Computed values

Compound & System & Theory & Remark & Highest normal-mode frequency (harmonic) [cm^-1] \\
\hline
[Au(C$_{5}$H$_{7}$O$_{2}$)(H$_{2}$O)$_{3}$]²⁺ complex in water & square planar, singlet, ligand bound by 1 C; ligand, in any protonation state: acetylacetonate & B3LYP-D4/C-PCM with no outer waters & a structure keeps a stray imaginary mode & 3769 \\
[RuO(O$_{2}$)(OH)$_{2}$(H$_{2}$O)](aq) & trigonal bipyramidal, triplet, ligand bound by 1 O; ligand, in any protonation state: peroxide & B3LYP-D4/C-PCM with no outer waters & a ligand is largely a radical, so the oxidation state is only formal & 3787 \\